* B4 ZnO, substitutional Au on the Zn site (Au_Zn), net spin 1 μB at charge 0 and 0 μB at charge -1: DD-r²SCAN (remark: such values missed their lab check) vertical transition energy for radiative electron capture, initial charge state 0 0.42 eV, vertical photoionisation energy for electron release from charge state -1 2.27 eV, vertical emission energy for radiative hole capture at charge state -1 1.08 eV, vertical hole photoionization energy of the defect in charge state 0 2.93 eV